Computed values

At the DFT-r2SCAN level, Cd4SeTeS2 (Amm2) shows a calculated VBM–CBM gap of 0.75 eV.
At the DFT (LDA) level, Pd2SnS6 (C2/m) (lattice fixed to that of Pd2GeS6) shows a calculated VBM–CBM gap of 0.49 eV.
At the HSE06@PBE level, cotunnite-type SnCl2 (Pnma) (started as Pnma) shows a calculated VBM–CBM gap of 3.87 eV. As measured, it has a band gap of 3.9 eV.
According to r2SCAN0, In4GeO4 (Cmc2_1) has a calculated VBM–CBM gap of 2.53 eV.